At the optB88-vdW level, V$_{2}$Zn$_{3}$ (space group P$\bar{1}$, no. 2) shows a magnetization M of 0.10 μB per atom.